[r2SCAN+SOC] TiNb2Ta2N5 [P3m1]: N(E) within ~0.2 eV of EF = 0.275 states/eV per atom
[DFT-r2SCAN] PtPdCu6 [P4/mmm]: electrical resistivity at 300 K = 3.3 μΩ cm
[DFT-HSE06] YPtAuAg [I-4m2]: θD from the mean sound velocity = 216.0 K
[optB86b-vdW] SrPdAg4 [P-6m2]: cell volume per atom = 20.6 Å^3/atom
[r2SCAN+rVV10] Sn2Hg2STe2Se [Pm]: avg. NN distance at the Hg site (3 neighbors) = 2.960 Å
[DFT-HSE06] Zr2ZnN [R-3m]: elastic constant C13 = 72.07 GPa, elastic constant C33 = 208.9 GPa, elastic constant C44 = 76.88 GPa, Hill-averaged Poisson ratio = 0.244, longitudinal sound velocity vl (polycrystalline) = 5.995 km s⁻¹, polycrystalline transverse sound velocity = 3.487 km s⁻¹
[HSEsol+SOC] Ga2NSb [Pmc21], at 4 GPa: calculated energy band gap = 0.00 eV
[HISS] ordered W0.5Mo0.5Pd2 [P4/mmm]: N(E) within ~0.2 eV of EF = 0.559 states/eV per atom
[DFT-PBEsol] Mg3Y2La [P4/mmm]: E_f = -0.09 eV atom⁻¹
[HSE06+D3] TiP2O6F2 [P-3m1]: cell volume per atom = 12.9 Å^3/atom
[HSE12s] MoCu2Ni [P4/mmm] (remark: doubtful: a missing or small moment may come from starting with too little spin, or none): lowest ω_opt(Γ) (< 0 if imaginary) = 87.81 cm⁻¹
[MACE-MPA-0 (machine-learned potential)] CsSnFBr2 [P2_1/m], under 3 GPa (remark: without LO-TO splitting): highest optical phonon frequency at Γ = 417 cm⁻¹
[DFT (LDA)] SnGeBi2Te5 [R3m] (remark: doubtful: the gap is so narrow that the bands may be inverted): average electron effective mass = 0.19 m₀
[DFT-r2SCAN] InAl2GaAsBi3 [Pm]: density = 6.278 g/cc, nearest-neighbor distance averaged over all atoms = 2.639 Å, unit cell dimension a = 7.704 Å, lattice parameter b = 4.428 Å, length of lattice vector c = 7.729 Å, conventional-cell β = 109.4 °
[DFT-HSE06] BeZn3Hg2S5Se [Cm]: density = 5.506 g/cc, nearest-neighbor distance averaged over all atoms = 2.320 Å, unit cell dimension a = 17.14 Å, lattice parameter b = 3.887 Å, length of lattice vector c = 7.894 Å, conventional-cell β = 104.1 °
[DFT-r2SCAN] VPd2Zn [P4/mmm]: E_f = -0.38 eV atom⁻¹
[rev-vdW-DF2] Sr2Pd [Fm-3m]: E_f = -0.44 eV atom⁻¹
[DFT-HSE06] Rb2LiLuF6 [Fm-3m], lattice parameters set to Rb2LiScF6 values: calculated minimum vertical band gap = 9.352 eV
[r2SCANh] CuAlSe2 [P4_2/m], +2.25% biaxial strain in (001), no Poisson relaxation: calculated minimum vertical band gap = 3.927 eV, elastic strain energy = 1.231 meV per atom, average in-plane stress (tensile positive) = 0.451 GPa [expt.: unstrained CuAlSe2 (I-42d): band gap 2.67 eV (direct)]
[optB88-vdW] RbAgAlF6 [C2]: N(E) within ~0.2 eV of EF = 0.764 states/eV per atom
[DFT-PBEsol] BAl3P2Sb2 [Cm]: N(E) within ~0.2 eV of EF = 0.090 states/eV per atom
[WC] RbBrCl2 [R-3m]: calculated minimum vertical band gap = 2.575 eV
[DFT-HSE06] KAg3ZrSe4 [P-43m], -0.8% uniaxial strain parallel to [110]: cell volume per atom = 30.8 Å^3/atom
[r2SCAN+D3(BJ)] Cu2ZnSnO4 [C2/m]: cell volume per atom = 12.3 Å^3/atom
[DFT (LDA)] ZrAuIn [F-43m]: cell volume per atom = 21.5 Å^3/atom
[DFT-r2SCAN] La2Co2I [P-6m2]: E_f = -0.61 eV atom⁻¹
[DFT-PBEsol] V2Fe [Cmcm]: E_f = -0.18 eV atom⁻¹
[AM05] ordered In0.5Al0.5P [P-4m2], ε_biax = +2% in the (001) plane: cell volume per atom = 23.2 Å^3/atom
[DFT (LDA)] AgPbBr3 [Pm], ε_biax = +1.2% in the (001) plane: calculated energy band gap = 1.82 eV
[DFT (LDA)] Se2Br [C2/m] (remark: doubtful: the gap is so narrow that the bands may be crossed or inverted): calculated minimum vertical band gap = 0.603 eV
[optB88-vdW] Ti2IrNi3 [R-3m]: N(E) within ~0.2 eV of EF = 1.244 states/eV per atom
[r2SCAN+D3(BJ)] Ca3AlN [Pm-3m]: cell volume per atom = 23.2 Å^3/atom